YAG (Y3Al5O12) (space group Ia-3d, no. 230), As incorporated on the O sublattice, Δμi = 0 for all elements, relative to the elemental phases by HSE06 (remark: not checked against measurements) -> formation energy with Fermi level in mid gap 9.31 eV, most stable charge with Fermi level in mid gap 1 e, formation energy with Fermi level at valence band top (charge +3) 0.16 eV, formation energy with Fermi level at valence band top (charge +1) 6.17 eV, formation energy with Fermi level at valence band top (charge 0) 9.82 eV, formation energy with Fermi level at valence band top (charge -1) 13.76 eV
C40 MoSi2, Cl incorporated on the Si sublattice, Δμi = 0 for all elements, relative to the elemental phases by r²SCAN with HSE06 band edges (remark: an unsure finite-size correction; not checked against measurements) -> formation energy with Fermi level in mid gap 4.36 eV, most stable charge with Fermi level in mid gap -1 e
AlN, Gd incorporated on the Al sublattice, Δμi = 0 for all elements, relative to the elemental phases by rev-vdW-DF2 with HSE06 band edges (remark: not converged with the cell's size; the guest's 4f shell is frozen; not checked against measurements) -> formation energy with Fermi level in mid gap 2.09 eV, most stable charge with Fermi level in mid gap 0.00 e
Ge, Au interstitial, Δμi = 0 for all elements, relative to the elemental phases by rev-vdW-DF2 with HSE06 band edges (remark: an unsure finite-size correction; a lower state may be missing; not checked against measurements) -> formation energy with Fermi level in mid gap 2.72 eV, most stable charge with Fermi level in mid gap 1 e
In3AlAs4 (space group P-43m), Sb on Al's site, an ordered alloy, with the pure elements as reservoirs by r²SCAN+rVV10 with HSE06 band edges (remark: not checked against measurements) -> formation energy with Fermi level in mid gap 2.17 eV, most stable charge with Fermi level in mid gap 2 e
monoclinic ZrO2, In incorporated on the Zr sublattice, Δμi = 0 for all elements, relative to the elemental phases by HSE06 (remark: a hybrid suits this metal reservoir poorly; not checked against measurements) -> formation energy with Fermi level in mid gap 6.65 eV, most stable charge with Fermi level in mid gap -1 e, formation energy with Fermi level at valence band top (charge -1) 9.28 eV
hexagonal GeO2, Ru incorporated on the Ge sublattice, Δμi = 0 for all elements, relative to the elemental phases by rev-vdW-DF2 with HSE06 band edges (remark: not checked against measurements) -> formation energy with Fermi level in mid gap 4.00 eV, most stable charge with Fermi level in mid gap 1 e
B-Ta2O5, Be incorporated on the Ta sublattice, Δμi = 0 for all elements, relative to the elemental phases by rev-vdW-DF2 with HSE06 band edges (remark: not checked against measurements) -> formation energy with Fermi level in mid gap 5.51 eV, most stable charge with Fermi level in mid gap -3 e